Calculated properties

MgCd2ZnS4 in Pm / DFT-r2SCAN / effective mass of electrons 0.20 m₀
CuInPd2 in P4/mmm / DFT-r2SCAN / ρλ figure of merit for basal-plane transport 21.78 10⁻¹⁶ Ω m² / ρλ along the c-axis 12.00 10⁻¹⁶ Ω m²
HfS4Sn in P-3m1 / rev-vdW-DF2 / calculated energy band gap 0.89 eV
Cu2S3SeSnZn in P1, +2% [010] uniaxial strain / GW (G0W0 from HSE06) / calculated lowest direct bandgap 0.988 eV